DFT results

Within MS-PBEl, S incorporated on the N sublattice (S_N) (site 3 of 4) in HfTi5N6 [P4/mmm, no. 123] (1 in 24) is found to have a density of states within about 0.4 eV of the Fermi energy of 0.399 states/eV per atom.
Within r²SCAN+D3(BJ), ZnTe [R-3m, no. 166] is found to have a calculated energy gap of 1.27 eV. As measured, ZnTe (F-43m) has a band gap of 2.3 eV (300 K).
Pd3InSn [C2/m, no. 12] was studied in DFT (PBEsol), where its compression modulus equals 141 GPa.
Within HLE17, TaV2N (001) [C2/m, no. 12] (8.4 Å film) (remark: doubtful) is found to have a density of states within about 0.2 eV of the Fermi energy of 0.715 states/eV per atom, a spin polarization ratio near the Fermi energy of 48.64 % and a maximum local spin moment of 2.718 μ_B.